{"formula": "GaN(10-10) surface with one terminal Ga-F bond per top-layer Ga and one terminal N-H bond per top-layer N", "case": "etch step *GaF + *NH + HF(g) + HF(g) → *GaF-F + *NH-H + HF(g) (HF splitting its H-F bond over GaF and NH, with a second HF as the proton's relay), cell area 0.99 nm²", "xc": "rev-vdW-DF2//r2SCAN+rVV10", "remark": "not checked against measurements; a higher saddle may lie on the way; a lower path may exist; the saddle covers only a later part of the step", "E_act (adsorbed reactants → TS) [eV]": 2.16, "ΔE‡ measured from the separated reactants [eV]": 1.15}
{"formula": "GaAs(110), with one OH on each top Ga and one H on each top As", "case": "reaction O-H* + Hf(NMe2)4 → O-Hf(NMe2)3* + HNMe2 (first ligand exchange), 1.35 nm² cell", "xc": "r2SCAN+rVV10", "remark": "this method missed its lab check on barriers; a barrierless path may exist; a lower path may exist; a more strongly bound state lies off this path", "barrier height referenced to the adsorbed state [eV]": 0.05}
{"formula": "hydroxylated α-cristobalite SiO2(101) (single silanols, 4.9 OH/nm²)", "case": "reaction O-Y(MeCp)2* + H2O → O-Y(MeCp)(OH)* + MeCpH (co-reactant's ligand exchange; following O-H* + Y(MeCp)3 → O-Y(MeCp)2* + MeCpH; the grafted Y is bonded to one O and one OH of the surface), cell area 1.63 nm²", "xc": "HSE06-D3(BJ)//r2SCAN+rVV10", "remark": "r2SCAN+rVV10 missed its lab check on barriers", "E_act (adsorbed reactants → TS) [eV]": 0.97, "E(TS) − E(separated reactants) [eV]": -0.03, "reverse barrier from the adsorbed products [eV]": 0.36}
{"formula": "Si(100)-(2×1):F with one F per dimer atom", "case": "etch step CF3(g) → CF3 (on the site's neighbour Si), with none of the surface's bonds parted (the first reaction of CF3• near the Si-Si back bond of (*Si)2(*SiF)SiF), cell area 1.18 nm²", "xc": "rev-vdW-DF2//r2SCAN+rVV10", "remark": "r2SCAN+rVV10 missed its lab check on barriers; another bond may react more easily; semilocal DFT tends to lower or remove radicals' barriers", "E_act (adsorbed reactants → TS) [eV]": 0.31, "ΔE‡ measured from the separated reactants [eV]": 0.10, "activation energy of the reverse reaction [eV]": 0.38, "overall E_a (max. rise from any state to a later state) [eV]": 0.31}
{"formula": "bare α-Al2O3(1-102)", "case": "etch step CF3I(g) → CF3 (on 1 Al and 1 O) + I (on 2 Al) (CF3I breaking its C-I bond), 1.22 nm² cell", "xc": "HSE06-D3(BJ)//r2SCAN+rVV10", "remark": "not checked against measurements", "E_act (adsorbed reactants → TS) [eV]": 2.04, "ΔE‡ measured from the separated reactants [eV]": 1.25, "activation energy of the reverse reaction [eV]": 3.34, "overall E_a (max. rise from any state to a later state) [eV]": 2.04}
{"formula": "Ge(100)-(2×1):H with one H per dimer atom", "case": "etch step (*Ge)2(*GeH)GeBr + HBr(g) → (*Ge)2GeBr2 + *GeH2 (HBr breaking the Ge-Ge dimer bond), cell area 1.28 nm²", "xc": "HSE06-D3(BJ)//r2SCAN+rVV10", "remark": "r2SCAN+rVV10 missed its lab check on barriers", "E_act (adsorbed reactants → TS) [eV]": 1.38, "ΔE‡ measured from the separated reactants [eV]": 1.08, "activation energy of the reverse reaction [eV]": 1.20, "overall E_a (max. rise from any state to a later state) [eV]": 1.38}
{"formula": "bare ZrO2(-111) in the monoclinic phase", "case": "reaction GaMe3 → GaMe2* + Me* (dissociative adsorption), cell area 1.33 nm²", "xc": "r2SCAN+rVV10", "remark": "this method missed its lab check on barriers; the saddle may be that of another motion", "E_act (adsorbed reactants → TS) [eV]": 0.57, "E(TS) − E(separated reactants) [eV]": -1.00, "reverse barrier height [eV]": 0.14, "overall reaction barrier, taken as the largest uphill energy difference from any earlier to any later state [eV]": 0.57}
{"formula": "(100) surface of HfF4", "case": "ligand transfer F* + TiCl4 → Cl* + TiFCl3, which hands Cl to a top Hf atom (originally bonded to 6 F; already with 1 Cl in place of as many F), 1.52 nm² supercell", "xc": "HSE06-D3(BJ)//r2SCAN+rVV10", "remark": "r2SCAN+rVV10 missed its lab check on barriers; a lower path may exist; the barrier may be largely the molecule's release from another site", "E(TS) − E(adsorbed state) [eV]": 1.06, "energy of the TS referenced to the separated reactants [eV]": 0.22, "reverse barrier from the adsorbed products [eV]": 0.61}
{"formula": "bare β-Si3N4(0001)", "case": "reaction Ti(NMe2)4 → Ti(NMe2)3* + NMe2* (dissociative adsorption), 1.50 nm² cell", "xc": "RPBE//r2SCAN+rVV10", "remark": "r2SCAN+rVV10 missed its lab check on barriers; a lower path may exist", "E_act (adsorbed reactants → TS) [eV]": 0.85, "E(TS) − E(separated reactants) [eV]": -1.46}
{"formula": "otherwise clean InN(10-10)", "case": "reaction NH3(g) + Cl* → NH2* + HCl(g) (exchange with a surface group; the molecule's H atom bonds to the surface group's Cl atom, and the rest of the molecule stays on the surface) at a surface In atom, a neighbouring N bears H, 1.61 nm² cell", "xc": "HSE06-D3(BJ)//r2SCAN+rVV10", "remark": "not checked against measurements; a higher saddle may lie on the way; the barrier may be largely the molecule's release from another site; the products lie above the transition state; the saddle covers only part of the step; the saddle may be that of another motion", "barrier height referenced to the adsorbed state [eV]": 1.36, "apparent barrier referenced to separated reactants [eV]": -0.35, "ΔE‡_overall, largest rise from any state to a subsequent one, desorption step included [eV]": 2.86}
{"formula": "AlN(0001), with three F for every four top Al atoms", "case": "ligand transfer F* + BCl3 → Cl* + BFCl2, which hands Cl to a top Al atom (originally bonded to 3 N and 3 F), 1.33 nm² cell", "xc": "rev-vdW-DF2//r2SCAN+rVV10", "remark": "r2SCAN+rVV10 missed its lab check on barriers; a higher saddle may lie on the way; the polar slab has an unscreened field", "E(TS) − E(adsorbed state) [eV]": 0.55, "energy of the TS referenced to the separated reactants [eV]": -1.27, "reverse barrier from the adsorbed products [eV]": 0.62}
{"formula": "clean (110) surface of GaSb", "case": "reaction H2Se(g) → SeH* + H* (dissociative adsorption; SeH goes to the Ga atom and H to the Sb atom) at two bonded surface atoms (bare Ga and bare Sb), 1.58 nm² supercell", "xc": "rev-vdW-DF2//r2SCAN+rVV10", "remark": "r2SCAN+rVV10 missed its lab check on barriers", "barrier height referenced to the adsorbed state [eV]": 0.83, "apparent barrier referenced to separated reactants [eV]": 0.12, "reverse reaction barrier [eV]": 0.91}